| formula | space group | method | result |
|---|---|---|---|
| Al$_{2}$GeSe | I$\bar{4}$2d | r2SCAN | magnitude of e²qQ/h at the Ge site 3.05 MHz; position of the highest-frequency peak in the germanium NQR spectrum 0.509 MHz; Se-site V$_{zz}$ 1.07 ×10²¹ V/m²; asymmetry parameter of the electric field gradient at Se 0.00 |
| K5CuO2S | P4/mmm | r²SCAN+rVV10 | magnitude of e²qQ/h at the O site 3.51 MHz; position of the highest-frequency peak in the oxygen NQR spectrum 1.05 MHz; S-site V$_{zz}$ -0.41 ×10²¹ V/m²; asymmetry parameter of the electric field gradient at S 0.00; magnitude of e²qQ/h at the S site 0.696 MHz; position of the highest-frequency peak in the sulfur NQR spectrum 0.348 MHz |
| Hf2BBi | P63/mmc | r2SCAN | magnitude of e²qQ/h at the B site 0.094 MHz; position of the highest-frequency peak in the boron NQR spectrum 0.047 MHz; Bi-site V$_{zz}$ -62.1 ×10²¹ V/m²; asymmetry parameter of the electric field gradient at Bi 0.00; magnitude of e²qQ/h at the Bi site 634 MHz; position of the highest-frequency peak in the bismuth NQR spectrum 106 MHz |
| Zr2Mn2Sn | Cmmm | r2SCAN | magnitude of e²qQ/h at the Mn site 18.6 MHz; position of the highest-frequency peak in the manganese NQR spectrum 5.12 MHz; Sn-site V$_{zz}$ 15.3 ×10²¹ V/m²; asymmetry parameter of the electric field gradient at Sn 0.13 |
| chalcostibite CuSbS$_{2}$ | - | r²SCAN+rVV10 | magnitude of e²qQ/h at the Sb site 321 MHz; position of the highest-frequency peak in the antimony NQR spectrum 96.1 MHz |
| hexagonal InGaO$_{3}$ | - | r2SCAN | magnitude of e²qQ/h at the Ga site 18.0 MHz; position of the highest-frequency peak in the gallium NQR spectrum 9.00 MHz |
| Ti$_{2}$MnAg | P4/mmm | r2SCAN | magnitude of e²qQ/h at the Mn site 22.0 MHz; position of the highest-frequency peak in the manganese NQR spectrum 6.60 MHz; Ag-site V$_{zz}$ -4.67 ×10²¹ V/m²; asymmetry parameter of the electric field gradient at Ag 0.00 |
| LaAuAs | P3m1 | r2SCAN | magnitude of e²qQ/h at the As site 80.1 MHz; position of the highest-frequency peak in the arsenic NQR spectrum 40.0 MHz |
| Eu(HF$_{2}$)$_{2}$ | Fddd | r2SCAN | magnitude of e²qQ/h at the H site 0.061 MHz; position of the highest-frequency peak in the hydrogen NQR spectrum 0.045 MHz; F-site V$_{zz}$ 10.7 ×10²¹ V/m²; asymmetry parameter of the electric field gradient at F 0.30 |
| Rb$_{2}$NiS$_{2}$ | Immm | r²SCAN+rVV10 | magnitude of e²qQ/h at the Ni site 52.1 MHz; position of the highest-frequency peak in the nickel NQR spectrum 26.0 MHz; S-site V$_{zz}$ -7.04 ×10²¹ V/m²; asymmetry parameter of the electric field gradient at S 0.36; magnitude of e²qQ/h at the S site 11.8 MHz; position of the highest-frequency peak in the sulfur NQR spectrum 6.04 MHz |
| CsBC$_{4}$N$_{4}$ | I4$_{1}$/a | r2SCAN | magnitude of e²qQ/h at the B site 0.014 MHz; position of the highest-frequency peak in the boron NQR spectrum 0.007 MHz; C-site V$_{zz}$ -4.85 ×10²¹ V/m²; asymmetry parameter of the electric field gradient at C 0.02; N-site V$_{zz}$ -8.78 ×10²¹ V/m²; asymmetry parameter of the electric field gradient at N 0.01 |
| HfZr$_{2}$Se$_{4}$ | C2/m | r2SCAN | magnitude of e²qQ/h at the Zr site 17.1 MHz; position of the highest-frequency peak in the zirconium NQR spectrum 5.14 MHz |
| SrPdSi | P2$_{1}$/c | r2SCAN | magnitude of e²qQ/h at the Pd site 176 MHz; position of the highest-frequency peak in the palladium NQR spectrum 51.2 MHz; Si-site V$_{zz}$ -3.29 ×10²¹ V/m²; asymmetry parameter of the electric field gradient at Si 0.93 |
| Sr3LaRhO6 | R-3c | r2SCAN | magnitude of e²qQ/h at the La site 192 MHz; position of the highest-frequency peak in the lanthanum NQR spectrum 41.1 MHz; Rh-site V$_{zz}$ 3.17 ×10²¹ V/m²; asymmetry parameter of the electric field gradient at Rh 0.00; O-site V$_{zz}$ 8.80 ×10²¹ V/m²; asymmetry parameter of the electric field gradient at O 0.25 |
| BaPt$_{2}$BiSb | P2$_{1}$/m | r²SCAN+rVV10 | magnitude of e²qQ/h at the Bi site 370 MHz; position of the highest-frequency peak in the bismuth NQR spectrum 61.2 MHz; Sb-site V$_{zz}$ 3.06 ×10²¹ V/m²; asymmetry parameter of the electric field gradient at Sb 0.86; magnitude of e²qQ/h at the Sb site 40.2 MHz; position of the highest-frequency peak in the antimony NQR spectrum 10.9 MHz |
| Zr$_{2}$RuPtSb$_{2}$ | I$\bar{4}$2d | r2SCAN | magnitude of e²qQ/h at the Ru site 6.15 MHz; position of the highest-frequency peak in the ruthenium NQR spectrum 1.85 MHz; Sb-site V$_{zz}$ -10.3 ×10²¹ V/m²; asymmetry parameter of the electric field gradient at Sb 0.76; magnitude of e²qQ/h at the Sb site 135 MHz; position of the highest-frequency peak in the antimony NQR spectrum 37.2 MHz |
| TiNbSnN | P$\bar{6}$m2 | r2SCAN | magnitude of e²qQ/h at the Nb site 12.4 MHz; position of the highest-frequency peak in the niobium NQR spectrum 2.07 MHz; N-site V$_{zz}$ -0.21 ×10²¹ V/m²; asymmetry parameter of the electric field gradient at N 0.00; magnitude of e²qQ/h at the N site 0.103 MHz; position of the highest-frequency peak in the nitrogen NQR spectrum 0.077 MHz |
| GdBiCu2O2Se2 | P4mm | r2SCAN | magnitude of e²qQ/h at the Bi site 134 MHz; position of the highest-frequency peak in the bismuth NQR spectrum 22.4 MHz; Cu-site V$_{zz}$ 0.84 ×10²¹ V/m²; asymmetry parameter of the electric field gradient at Cu 0.02; magnitude of e²qQ/h at the Cu site 4.45 MHz; position of the highest-frequency peak in the copper NQR spectrum 2.23 MHz |
| Mg$_{2}$Ni$_{2}$Sn | C2/c | r2SCAN | magnitude of e²qQ/h at the Ni site 6.07 MHz; position of the highest-frequency peak in the nickel NQR spectrum 3.46 MHz; Sn-site V$_{zz}$ -14.6 ×10²¹ V/m²; asymmetry parameter of the electric field gradient at Sn 0.16 |
| RbCuPaTe$_{4}$ | P2$_{1}$/m | r²SCAN+rVV10 | magnitude of e²qQ/h at the Cu site 17.8 MHz; position of the highest-frequency peak in the copper NQR spectrum 9.19 MHz |
| HfVGaN | P$\bar{3}$m1 | r2SCAN | magnitude of e²qQ/h at the V site 1.26 MHz; position of the highest-frequency peak in the vanadium NQR spectrum 0.270 MHz; Ga-site V$_{zz}$ -14.7 ×10²¹ V/m²; asymmetry parameter of the electric field gradient at Ga 0.00; magnitude of e²qQ/h at the Ga site 60.9 MHz; position of the highest-frequency peak in the gallium NQR spectrum 30.5 MHz |
| double perovskite LiLa$_{2}$IrO$_{6}$ | - | r2SCAN | magnitude of e²qQ/h at the La site 49.6 MHz; position of the highest-frequency peak in the lanthanum NQR spectrum 10.4 MHz |
| SrNiTiS$_{3}$ | P2$_{1}$/m | r2SCAN | magnitude of e²qQ/h at the Ni site 6.71 MHz; position of the highest-frequency peak in the nickel NQR spectrum 3.67 MHz; Ti-site V$_{zz}$ -3.51 ×10²¹ V/m²; asymmetry parameter of the electric field gradient at Ti 0.56; magnitude of e²qQ/h at the Ti site 20.9 MHz; position of the highest-frequency peak in the titanium NQR spectrum 4.34 MHz |
| Hf$_{3}$Ir$_{3}$GaGe$_{2}$ | P$\bar{6}$2m | r2SCAN | magnitude of e²qQ/h at the Ga site 32.7 MHz; position of the highest-frequency peak in the gallium NQR spectrum 16.3 MHz; Ge-site V$_{zz}$ -1.95 ×10²¹ V/m²; asymmetry parameter of the electric field gradient at Ge 0.00; magnitude of e²qQ/h at the Ge site 9.25 MHz; position of the highest-frequency peak in the germanium NQR spectrum 1.54 MHz |
| Ca$_{6}$Tc$_{2}$N$_{6}$H | R$\bar{3}$ | r2SCAN | magnitude of e²qQ/h at the Tc site 21.0 MHz; position of the highest-frequency peak in the technetium NQR spectrum 3.49 MHz; N-site V$_{zz}$ -1.37 ×10²¹ V/m²; asymmetry parameter of the electric field gradient at N 0.38; magnitude of e²qQ/h at the N site 0.678 MHz; position of the highest-frequency peak in the nitrogen NQR spectrum 0.573 MHz |
| C$_{13}$H$_{13}$N$_{3}$OS | P2$_{1}$ | r²SCAN+rVV10 | magnitude of e²qQ/h at the S site 35.5 MHz; position of the highest-frequency peak in the sulfur NQR spectrum 18.9 MHz |
| LiHI$_{3}$ | P$\bar{1}$ | r²SCAN+rVV10 | magnitude of e²qQ/h at the H site 0.077 MHz; position of the highest-frequency peak in the hydrogen NQR spectrum 0.058 MHz |
| Sc$_{4}$Co$_{7}$Ge$_{6}$ | Im$\bar{3}$m | r2SCAN | magnitude of e²qQ/h at the Ge site 14.2 MHz; position of the highest-frequency peak in the germanium NQR spectrum 2.37 MHz |
| Rb$_{2}$KOBr | P4/mmm | r²SCAN+rVV10 | magnitude of e²qQ/h at the K site 15.5 MHz; position of the highest-frequency peak in the potassium NQR spectrum 7.73 MHz; O-site V$_{zz}$ 0.47 ×10²¹ V/m²; asymmetry parameter of the electric field gradient at O 0.00; magnitude of e²qQ/h at the O site 0.288 MHz; position of the highest-frequency peak in the oxygen NQR spectrum 0.086 MHz |
| GdInI$_{6}$ | C2 | r²SCAN+rVV10 | magnitude of e²qQ/h at the In site 22.5 MHz; position of the highest-frequency peak in the indium NQR spectrum 3.68 MHz |
| ZrGa2Al3 | C2/c | r2SCAN | magnitude of e²qQ/h at the Ga site 24.0 MHz; position of the highest-frequency peak in the gallium NQR spectrum 13.1 MHz |
| Hf$_{4}$ZrMnSb$_{2}$ | I4/mcm | r2SCAN | magnitude of e²qQ/h at the Zr site 26.2 MHz; position of the highest-frequency peak in the zirconium NQR spectrum 7.87 MHz; Mn-site V$_{zz}$ -0.11 ×10²¹ V/m²; asymmetry parameter of the electric field gradient at Mn 0.00; magnitude of e²qQ/h at the Mn site 0.888 MHz; position of the highest-frequency peak in the manganese NQR spectrum 0.266 MHz |